According to HSE06-D3//r²SCAN+rVV10, N$_2$O adsorbed on α-cristobalite SiO$_2$(101) with 4.9 Si-CH$_3$ per nm² (molecularly adsorbed at 0.61 per nm²) (remark: not checked against measurements; at best metastable, as a reacted form is lower in r2SCAN+rVV10) has an E$_{ad}$ (negative values indicate attraction to the surface) of -0.21 eV. At the HSE06 on r²SCAN+rVV10 geometries level, an antiparallel bilayer of SnS2 on H-MoTe2 in AbA CbA stacking (stacking listed bottom to top, anions in uppercase, layers strained to a common in-plane lattice constant) (remark: not checked against measurements) shows a valence band maximum at the K point with respect to the top-surface vacuum level of -5.319 eV, a contribution of layer 1 from the bottom to the valence band maximum of 100 %, a contribution of layer 2 from the bottom to the valence band maximum of 0.00 %, a CBM energy at the M point referenced to the top-surface vacuum level of -4.817 eV, a fraction of the CBM probability density in layer 1 from the bottom of 6 % and a fraction of the CBM probability density in layer 2 from the bottom of 94 %. At the PBE0-D3(BJ)//ωB97X-D3(BJ) level, gaseous InMe(vinyl) (name: methyl(vinyl)indium) (remark: not checked against measurements) shows a vertical IP of 6.93 eV, an adiabatic IE of 5.87 eV, a vertical electron affinity EA_v of 0.84 eV, an adiabatic electron affinity E$_{ea}$ of 1.31 eV and a vertical electron detachment energy of the anion of 1.58 eV. According to GGA-PBEsol, polar orthorhombic (Pca21) HfO2 with La on 3.12% of the cation sites, Al on 3.12% of the cation sites and compensating vacancies on 1.56% of the O sites (stress-free, one quasi-random Hf30LaAlO63 cell, uniform polarization reversal through the tetragonal structure) (remark: the same calculation in r2SCAN+rVV10 missed its lab check; the tetragonal structure is distorted; real films switch at far lower fields) has an intrinsic coercive field from the maximum slope of the switching path, forward of 13.2 MV/cm and a theoretical intrinsic coercivity from the steepest slope of the polarization-reversal path, backward of 10.1 MV/cm. At the r²SCAN on HSE06 geometries level, W$_\text{Hf}$ in monoclinic HfO$_2$ (charge +1, spin 1/2, about C1 symmetry, nucleus: Hf with 7 O at 2.04 to 2.28 Å, 3.41 Å from the atom with the most spin) shows a spin density integrated over the atom's Voronoi cell of 0.007 electrons. According to r²SCAN, cleavage through a sheet of Ta on Al sites in the (111) plane of Al [Fm-3m] (3.63 Ta per nm² or 1 per 4 primitive cells of the plane, neutral cell, cut between atomic planes 2.30 Å apart) has a cohesive stress at a rigid separation of 0.25 Å of 12.2 GPa, a cohesive stress at a rigid separation of 0.45 Å of 15.7 GPa, a cohesive stress at a rigid separation of 0.52 Å of 15.9 GPa, a cohesive stress at a rigid separation of 0.65 Å of 15.4 GPa, a cohesive stress at a rigid separation of 0.9 Å of 12.7 GPa and a cohesive stress at a rigid separation of 1.4 Å of 7.69 GPa. At the r²SCAN+rVV10 level, MoO2Cl2 adsorbed on bare tetragonal W2N(001), of the β-Mo2N type (1.46 nm² periodic slab model) (remark: the slab has a lower form) shows a Δμ per cell on adsorption (positive for positive end outward) of -0.25 e Å, a Φ(with adsorbate) − Φ(without adsorbate) of 0.30 eV, a ZPE correction to E$_{ads}$ of 0.04 eV and a ΔS$_{ads}$^harm at 250 °C, 1 bar of -220 J/(mol K). According to RPBE on r²SCAN+rVV10 geometries, one Y atom on free-standing monolayer 1H-MoS2 with two neighbouring empty S columns (remark: the same calculation in r2SCAN+rVV10 missed its lab check) has a ΔE$_{TS}$ for atom permeation, referenced to the gas-phase atom of -1.73 eV and a ΔE$_{TS}$ for passing through the sheet (ref. adatom on pristine sheet) of 0.07 eV. At the r²SCAN+rVV10//rev-vdW-DF2 level, SiCl$_2$CH$_3$ adsorbed on the Ru(0001) surface (remark: the same calculation in rev-vdW-DF2 missed its lab check) shows an E$_f$ (vs. CH$_4$(g), SiH$_4$(g), HCl(g), H$_2$(g)) of -3.83 eV. At the ωB97M-V/SMD//B3LYP-D4 with 12 explicit outer waters plus a DLPNO-CCSD(T) correction found without them level, the acid–base equilibrium [Al(C$_2$H$_3$O$_2$)(H$_2$O)$_5$]²⁺ ⇌ H⁺ + [Al(C$_2$H$_3$O$_2$)(OH)(H$_2$O)$_4$]⁺ in aqueous medium (ligand, in any protonation state: acetate) (remark: the same calculation in ωB97M-V/SMD missed its lab check; the method's mean absolute error on like measurements is 1.9 log units) shows a dissociation constant (pKa, 25 °C) of 4.0. According to GGA-PBEsol, one Cu adatom on Cu(111) with substitutional Mn at x = 0.25 in the first atomic layer (remark: the added element's arrangement is assumed) has an adatom–Cu bond length (shortest) at the most stable site of 2.35 Å, a h$_{ad}$ at the global-minimum site (zero at the clean surface's outermost atom) of 1.66 Å, a Bader charge at the preferred adsorption site of 0.00 e and an adatom spin moment magnitude (Hirshfeld) at the preferred adsorption site of 0.00 μB. At the r²SCAN-D4//ωB97X-D3(BJ) level, the gas-phase dissociative electron attachment e⁻ + AlCpH2 → AlH2⁻ + Cp (remark: not checked against measurements) shows a thermochemical onset at 0 K of 2.32 eV. At the detailed balance with unit sticking on r²SCAN+rVV10//rev-vdW-DF2 level, SiBr2Cl2 adsorbed on Si-terminated tetragonal WSi2(112) (remark: the same calculation in rev-vdW-DF2 missed its lab check on binding energies) shows a log10 k$_{des}$(200 °C) in s⁻¹ of 12.3, a log10 k$_{des}$(300 °C) in s⁻¹ of 13.0 and a log10 k$_{des}$(400 °C) in s⁻¹ of 13.5. According to PBE0-D3(BJ), the gas-phase reaction BCl2(NHEt) → BCl2 + NHEt (remark: not checked against measurements) has a bond dissociation enthalpy at 298 K of 531.4 kJ mol⁻¹ and a reaction entropy at 298 K and 1 bar of 180 J/(mol K). At the harmonic transition-state theory on rev-vdW-DF2 level, CCHCHCHCHC* + O* → CCHCHCHCC* + OH* on Ir(111) (remark: this method missed its lab check on barriers) shows a log₁₀(k$_1$/s⁻¹), forward step, per site with θ = 1 for each adsorbed reactant, T = 200 °C of -4.3, a log₁₀(k$_1$/s⁻¹), forward step, per site with θ = 1 for each adsorbed reactant, T = 300 °C of -1.1, a log₁₀(k$_1$/s⁻¹), forward step, per site with θ = 1 for each adsorbed reactant, T = 400 °C of 1.1 and a log10 of the reverse reaction rate per site in s⁻¹ at unit coverages and 300 °C of 4.0. At the HSE level, wurtzite-type Al$_{0.75}$Sc$_{0.25}$N substituted with beryllium on 12.5% of the cation sites and compensating nitrogen vacancies on 4.17% of the nitrogen sites (fully relaxed, single Al$_{30}$Sc$_{12}$Be$_6$N$_{46}$ SQS, single domain) (remark: not checked against measurements; functionals disagree widely) shows a piezoelectric tensor component e$_{33}$ of -0.20 C/m2. At the transition-state theory on rev-vdW-DF2//r²SCAN+rVV10 (no better than guessing on published processes) level, the initial uptake of tricarbonyl(trimethylenemethane)ruthenium after the inhibitor acetic acid (100 Pa; a full layer wherever it stays) on uncovered Ru(0001) vs. AlN(0001) with fractional coverages of 0.75 for NH$_2$ and 0.25 for NH$_3$ on the outermost Al sites (precursor partial pressure 10 Pa) (remark: this method missed its lab check on sticking probabilities; first steps on ideal surfaces, not a film's selectivity; this approach missed its lab check on selectivity; uptake on AlN may be too low; uptake on Ru(0001) is rough) shows a log10 of the Ru(0001)/AlN uptake rate ratio at 150 °C of -9.3, a log10 of the Ru(0001)/AlN uptake rate ratio at 250 °C of -7.8 and a log10 of the Ru(0001)/AlN uptake rate ratio at 350 °C of -6.7. At the rev-vdW-DF2 level, the dissociation of adsorbed CH$_3$C(CH)CH into adsorbed CH$_3$CCH and CH on the Si-terminated Mo$_3$Si(110) surface (remark: this method missed its lab check) shows an activation energy from the adsorbed reactant of 1.07 eV. According to rev-vdW-DF2, the reaction Sc(CH3)Cl2* → ScCl2* + CH3* on Al/Sc-terminated Al3Sc(111) (remark: this method puts whole depositions too far uphill) has a reaction energy relative to isolated adsorbed species, without coadsorbate interactions of 0.07 eV. According to RPBE, Ni$_\text{Au}$ in Au (remark: the same calculation in PBEsol missed its lab check) has a defect relaxation volume of -6.6 Å³, a formation energy sensitivity to equibiaxial tensile strain in the (111) plane, ∂E$_{form}$/∂ε of 29 meV/% and a strain derivative of the defect formation energy under uniaxial tension along [100] of 4 meV/%. At the transition-state theory on HSE06-D3(BJ)//r²SCAN+rVV10 level, the reaction O-H* + O-InMe2* → (O)2InMe* + CH4 (later ligand exchange; following O-H* + InMe3 → O-InMe2* + CH4; the grafted In is bonded to one O and one OH of the surface) on hydroxylated bixbyite In2O3(111), with 3.4 bridging OH per nm² (1.78 nm² cell) (remark: r2SCAN+rVV10 missed its lab check on barriers; a lower path may exist) shows a log10[k(100 °C)/s⁻¹] of -6.3, a log10[k(200 °C)/s⁻¹] of -2.2, a log10[k(300 °C)/s⁻¹] of 0.5 and a log10[k(400 °C)/s⁻¹] of 2.4. At the r²SCAN ΔSCF on r²SCAN+rVV10 geometries level, a surface Al atom (bonded to 6 Ni and 2 Al, and to N of the adsorbate; 0.2 Å above the adsorbate-free surface's top heavy atom) beside intact adsorbed NH3 on clean (110) surface of NiAl (surface coverage 1.08 nm⁻²) (remark: its lab check passed, but had no case like this; its calibration, in a metal, may not carry over) shows an Al 2p3/2 core-level binding energy relative to E$_F$ (calibrated against one experimental peak) of 72.80 eV. According to r²SCAN, N diffusing interstitially in orthorhombic RhSi [#62] (at the top of the highest barrier on the 3D diffusion pathway, 2 Si and 2 Rh neighboring N) has a closest N-Si contact of 1.77 Å, a closest N-Rh contact of 2.00 Å, a distance from N to the nearest ideal Rh lattice site of 1.59 Å and a nitrogen hopping distance of 2.82 Å. At the scalar-relativistic r²SCAN level, a two-atom system of uncharged Ga and Re in free space (lowest of the calculated electronic states) shows an E(next) − E(lowest) for the electron configurations found at R = 1.1 Å of 0.41 eV, an E(next) − E(lowest) for the electron configurations found at R = 1.2 Å of 0.26 eV, an E(next) − E(lowest) for the electron configurations found at R = 1.3 Å of 0.75 eV, an E(next) − E(lowest) for the electron configurations found at R = 1.4 Å of 0.10 eV, an E(next) − E(lowest) for the electron configurations found at R = 1.5 Å of 0.87 eV and an E(next) − E(lowest) for the electron configurations found at R = 2 Å of 0.84 eV. At the RPBE//r²SCAN+rVV10 level, the removal of one surface atom as RuCl4(g) on Cl-adsorbed RuAl(110) (θ = 16.0 Cl/nm², initially adsorbate-free surface) (in-plane supercell area: 1.00 nm2) (remark: not checked against measurements; a rebuilt layer, which a real surface needn't reach; an upper bound; its electronic state is in doubt; r2SCAN+rVV10's magnetism here may be an artefact) shows an energy required for removal at the least strongly held site found, any ligands being taken from the surface of 2.08 eV. At the detailed balance with unit sticking on RPBE//rev-vdW-DF2 level, MoF$_6$(ads) on hex. MoSi$_2$(10$\bar{1}$1) (Si-term.) (remark: the same calculation in rev-vdW-DF2 missed its lab check on binding energies; the surface itself rearranges) shows a log10 k$_{des}$(200 °C) in s⁻¹ of 5.7, a log10 k$_{des}$(300 °C) in s⁻¹ of 7.3 and a log10 k$_{des}$(400 °C) in s⁻¹ of 8.4. According to B2GP-PLYP-D3(BJ)//ωB97X-D3(BJ), the gas-phase dissociative electron attachment e⁻ + Si2Me6 → SiMe2(SiMe3) + CH3⁻ (remark: not checked against measurements) has a thermochemical onset at 0 K of 3.70 eV. According to r²SCAN+rVV10 with HSE06 band edges, Ta$_\text{i}$ in rhombohedral InSe (at the chemical-potential limit giving the lowest formation energy, Δμ(Ta) = -0.36 eV (elemental reference)) (remark: a lower state may be missing; not checked against measurements) has a defect formation energy ΔH$_D$,q (q = +2, E$_F$ = E$_V$) of 2.09 eV, a defect formation energy ΔH$_D$,q (q = +1, E$_F$ = E$_V$) of 2.96 eV, a defect formation energy ΔH$_D$,q (q = 0, E$_F$ = E$_V$) of 3.88 eV, a defect formation energy ΔH$_D$,q (q = -1, E$_F$ = E$_V$) of 4.82 eV, a defect formation energy ΔH$_D$,q (q = -2, E$_F$ = E$_V$) of 6.61 eV and a formation energy (E$_F$ = E$_g$/2) of 3.25 eV. According to ωB97M(2) with measured sublimation enthalpies, the reaction Rh(cod)Cp(g) + 1/2 CH3OH(g) → Rh(s) + cod(g) + CpH(g) + 1/2 HCHO(g) (cod: 1,5-cyclooctadiene) (remark: the same calculation in ωB97M-V missed its lab check) has a reaction enthalpy ΔH at T = 298 K of 1.08 eV. According to ωB97X-D3(BJ), gaseous ZrCl2(NH2)2 (name: diamidodichlorozirconium) has a Zr partial atomic charge (Hirshfeld) of 0.71 e, a Hirshfeld charge per Cl atom of -0.23 e and a Hirshfeld fragment charge of each amide (NH2) ligand of -0.13 e. At the PBE0-D3(BJ)//ωB97X-D3(BJ) level, the gas-phase dissociative ionization e⁻ + GeH2(iPr) → GeH2 + iPr⁺ + 2 e⁻ (remark: not checked against measurements) shows a thermochemical onset at 0 K of 9.26 eV. At the ωB97X-D3(BJ) level, gaseous Zn(vinyl)2⁺ (doublet, cation of: divinylzinc) shows an E$_{ZPE}$ of 2.200 eV.